1. half-Heusler BiCoZr, point defect Zr_Co (q = 0), 24-atom supercell, elemental reference states: PBE (remark: doubtful) energy of formation 5.2 eV
2. trigonal H6KLaZn (P3m1, trigonal), point defect V_Zn (q = 0), 54-atom supercell, elemental reference states: PBEsol energy of formation 3.4 eV
3. tetragonal ordered Cu2Sb0.5As0.5 (P4mm, tetragonal), point defect V_Cu (q = 0) (next to 1 As, 4 Cu and 4 Sb), 24-atom supercell, elemental reference states: PBE (remark: doubtful: it includes the strain energy of another functional's geometry) energy of formation -0.3 eV
4. MgZn5O6 (Cm), neutral O vacancy (site 3 of 6), 36-atom cell, from the pure elements: SevenNet-0 (machine-learned potential) energy of formation 5.0 eV
5. rhombohedral Ge2SSe3Sn2 (R3m, rhombohedral), point defect Sn_S (q = 0), 32-atom supercell, elemental reference states: PBEsol (remark: doubtful: it includes the strain energy of another functional's geometry) energy of formation 1.8 eV
6. trigonal AlIn2NP2 (P3m1, trigonal), point defect N_P (q = 0) (next to 1 Al and 3 In), 24-atom supercell, elemental reference states: SevenNet-l3i5 (machine-learned potential) energy of formation 0.3 eV
7. W2Mo3S3Se7 (Cm), neutral W vacancy (next to 3 S and 3 Se), 30-atom cell, from the pure elements: r2SCAN+D3(BJ) energy of formation 5.9 eV
8. NbMoAlC (P-6m2), neutral C interstitial, 32-atom cell, from the pure elements: LAK (remark: doubtful: it includes the strain energy of another functional's geometry) energy of formation 0.9 eV
9. tetragonal InTe (I4/mcm, tetragonal), point defect V_In (q = 0) (10-fold site), In-rich environment, 32 atoms per supercell: PET-OMat-S (machine-learned potential) energy of formation 0.5 eV
10. triclinic As3Ga7Sb4 (P1, triclinic), point defect As_Ga (q = 0) (site 1 of 7), 28-atom supercell, elemental reference states: r2SCAN energy of formation 1.8 eV
11. ilmenite-type MnO3Sn, point defect Sn_Mn (q = 0), 40-atom supercell, elemental reference states: vdW-DF-C09 (remark: doubtful: it includes the strain energy of another functional's geometry) energy of formation 0.9 eV
12. trigonal ordered CdS0.5Se0.5 (P3m1, trigonal), point defect V_Se (q = 0) (site 1 of 2), 32-atom supercell, elemental reference states: revPBE (remark: doubtful: it includes the strain energy of another functional's geometry) energy of formation 2.0 eV
13. cubic Pd (Fm-3m, cubic), point defect V_Pd (q = 0), 27-atom supercell, elemental reference states: GFN1-xTB (tight binding) energy of formation 0.9 eV; vs experiment: Pd (fcc, Fm-3m): vacancy formation energy = 1.85 eV
14. alpha-ThSi2-type LaSi2 (I4_1/amd, tetragonal), point defect V_Si (q = 0), La-rich environment, 30 atoms per supercell: PBEsol energy of formation -0.6 eV
15. tetragonal Al3Sn (I4/mmm, tetragonal), point defect V_Al (q = 0) (site 1 of 2), Al-rich environment, 32 atoms per supercell: r2SCAN energy of formation -0.3 eV
16. hexagonal FeNbSe4 (P-6m2, hexagonal), point defect V_Nb (q = 0), 24-atom supercell, elemental reference states: rev-vdW-DF2 energy of formation 4.1 eV
17. monoclinic Au7InO4 (C2/m, monoclinic), point defect H_i (q = 0), 36-atom supercell, elemental reference states: r2SCAN energy of formation 0.9 eV
18. monoclinic ordered In0.5Al1.5O3 (Cm, monoclinic), point defect In_Al (q = 0) (site 2 of 3), 30-atom supercell, elemental reference states: PBE (remark: doubtful: it includes the strain energy of another functional's geometry) energy of formation 4.0 eV
19. orthorhombic CoNiSi4 (Pmmn, orthorhombic), point defect Co_i (q = 0), 24-atom supercell, elemental reference states: PBEsol energy of formation 0.0 eV
20. Nb3CP2 (R32), neutral C-on-P antisite, 24-atom cell, from the pure elements: PBE (remark: doubtful: it includes the strain energy of another functional's geometry) energy of formation 1.5 eV
21. orthorhombic HfPtSi2 (Pmn2_1, orthorhombic), point defect V_Pt (q = 0), 32-atom supercell, elemental reference states: PBEsol energy of formation 2.2 eV
22. trigonal Al2Cu (P-3m1, trigonal), point defect V_Cu (q = 0), Al-rich environment, 27 atoms per supercell: PBEsol (remark: doubtful) energy of formation 0.6 eV
23. tetragonal C2TaTi (P4/mmm, tetragonal), point defect V_Ta (q = 0), 32-atom supercell, elemental reference states: RPBE (remark: doubtful: it includes the strain energy of another functional's geometry) energy of formation 6.3 eV
24. CuPt-ordered Al0.5Ga0.5As (R3m, rhombohedral), point defect As_Al (q = 0), 28-atom supercell, elemental reference states: PBE energy of formation 2.2 eV